Simulation summary

The reaction N-H* + SiH3(NiPr2) → N-SiH2(NiPr2)* + H2 (first ligand exchange) on β-Si3N4(0001) terminated with 6.0 NH2 and 6.0 NH groups per nm² (A_cell = 1.50 nm²) was studied in transition-state theory on rev-vdW-DF2//r2SCAN+rVV10 (remark: r2SCAN+rVV10 missed its lab check on barriers; a higher saddle may lie on the way), where its log_10 k(100 °C) for barrier crossing by the adsorbed reactant (k in s⁻¹) equals -5.4, its log_10 k(200 °C) for barrier crossing by the adsorbed reactant (k in s⁻¹) equals -1.7, its log_10 k(300 °C) for barrier crossing by the adsorbed reactant (k in s⁻¹) equals 0.7 and its log_10 k(400 °C) for barrier crossing by the adsorbed reactant (k in s⁻¹) equals 2.4.
The etch step (*Si)GeH(OH)2 + HF(g) + H2O(g) → *SiH + GeHF(OH)2(g) + H2O(g) (HF breaking the last Ge-Si back bond, with H2O as the proton's relay) on (111)-oriented silicon in which every top surface atom carries one H atom (A_cell = 1.15 nm²) was studied in transition-state theory on r2SCAN+rVV10 (remark: this method missed its lab check on barriers), where its log10 of the forward rate constant (s⁻¹) at 25 °C, starting from the adsorbed reactant equals -21.0, its log10 of the forward rate constant (s⁻¹) at 250 °C, starting from the adsorbed reactant equals -6.5 and its log10 of the forward rate constant (s⁻¹) at 600 °C, starting from the adsorbed reactant equals 1.3.